Calculated properties

RaBi2F12 (P1) by r²SCAN => electron effective mass at 3° from [1−10] 1.1 mₑ, electron effective mass at 19° from [110] 1.6 mₑ, electron effective mass at 14° from the normal to the ab plane 1.9 mₑ
Sr2PdMoO6 (C2/m) by r²SCAN => effective mass of electrons at an angle of 11° to the crystallographic c axis 0.47 mₑ, electron effective mass along b 0.55 mₑ, me* (11° from a*) 5.6 mₑ
K3Y3TcO8 (R-3m) by r²SCAN => me* in the ab plane 4.5 mₑ, electron m* (∥ c) 9.2 mₑ
K4Pu3SbS8 (R-3m) by r²SCAN+rVV10 => me* in the ab plane 7.9 mₑ